Simulation summary

CuNiSn4 (space group R-3m, rhombohedral) | optPBE-vdW | DOS within ~0.2 eV of EF: 0.413 states/eV per atom
FrPdS2 (space group Cmcm, orthorhombic) | HISS | DOS within ~0.2 eV of EF: 0.651 states/eV per atom
ZrPdIn2 (space group P4/mmm) | vdW-DF3-opt1 | DOS within ~0.2 eV of EF: 0.416 states/eV per atom | average Fermi velocity: 6.068 10⁵ m/s
TiNbRu2 (space group Cmcm, orthorhombic) | LDA (remark: doubtful: the average over energy may be far from the value at the Fermi level itself, and can even change the other way) | DOS within ~0.2 eV of EF: 1.124 states/eV per atom
Ta2NbWC3 (space group R3m, rhombohedral) | SCAN | DOS within ~0.2 eV of EF: 0.339 states/eV per atom
SrAg2Zn2 (space group I4/mmm, tetragonal) | r2SCAN | DOS within ~0.2 eV of EF: 0.444 states/eV per atom | Drude plasma energy ħω_p averaged over directions: 5.889 eV | unscreened plasma energy in the basal plane: 6.003 eV | unscreened plasma frequency along c: 5.653 eV | orientation-averaged ρλ product: 12.45 10⁻¹⁶ Ω m² | resistivity–mean free path product in the basal plane: 11.71 10⁻¹⁶ Ω m²
PtZn2Al (space group Pmmn, orthorhombic) | r2SCAN | DOS within ~0.2 eV of EF: 0.256 states/eV per atom
CaAg3Ga2 (space group Cmmm, orthorhombic) | optB88-vdW | DOS within ~0.2 eV of EF: 0.352 states/eV per atom
Ti2V2C3 (space group I4/mmm) | LAK | DOS within ~0.2 eV of EF: 0.580 states/eV per atom
Zr2Bi (space group I4/mmm), on the lattice of Ti2Bi | r2SCAN | DOS within ~0.2 eV of EF: 0.763 states/eV per atom
MgAgInGa (space group Cm, monoclinic) | OFR2 | DOS within ~0.2 eV of EF: 0.265 states/eV per atom | average Fermi velocity: 10.03 10⁵ m/s
TiV3C2P2 (space group P3m1) | WC | DOS within ~0.2 eV of EF: 0.360 states/eV per atom